Simulation summary

## rock-salt ZnO (space group Fm-3m), under biaxial strain of +2% in the (111) plane
GGA-PBE results
static relative permittivity: 37
measured: unstrained ZnO (P63mc): static permittivity = 8.5 (300 K)

## tetragonal ordered MgS0.5Se0.5 (space group P-4m2), ε_biax = +2% in the (001) plane, all other strains zero
GGA-PBEsol results
static relative permittivity: 7

## 4H-SiC (space group P63mc), -0.8% biaxial strain in the (0001) plane
GGA-PBEsol results
static relative permittivity: 11
measured: unstrained SiC (4H, P63mc): static permittivity = 9.7 (300 K)

## trigonal Sc3InGa2N6 (space group P3m1), under biaxial strain of -1.2% in the (0001) plane
GGA-PBEsol results
static relative permittivity: 42

## β-PbF2
GGA-PBEsol results
static relative permittivity: 27
measured: static permittivity = 29.3 (cubic)

## ScBN2 (space group P3m1)
GGA-PBEsol results
static relative permittivity: 36

## anatase-type ZrO2, -0.5% strain applied along the [001] axis
GGA-PBEsol results
static relative permittivity: 16
measured: unstrained ZrO2 (phase not stated): static permittivity = 25 (approximate value)

## Sc2GaN3 (space group P-3m1)
GGA-PBE results
static relative permittivity: 52

## tetragonal ordered ZnSe0.5Te0.5 (space group P-4m2)
GGA-PBE results
remark: doubtful
static relative permittivity: 12

## hexagonal Zn2InAlO5 (space group P63/mmc), ε_biax = +2% in the (0001) plane, all other strains zero
r2SCAN meta-GGA results
static relative permittivity: 10

## InGa3N4 (space group Pm), -2% uniaxial strain along [010]
GGA-PBE results
remark: doubtful
static relative permittivity: 13

## monoclinic ordered In0.25Al0.75N (space group Pm)
GGA-PBE results
static relative permittivity: 10

## CuAu-ordered AlGaN2 (space group P-4m2)
DFT-LDA results
static relative permittivity: 9

## tetragonal SrC2 (space group I4/mmm)
GGA-PBEsol results
static relative permittivity: 10

## cubic Cs2SiF6 (space group Fm-3m)
GGA-PBE results
static relative permittivity: 6

## alpha-CuAlCl4, -0.5% strain applied along the [001] axis
GGA-PBEsol results
static relative permittivity: 5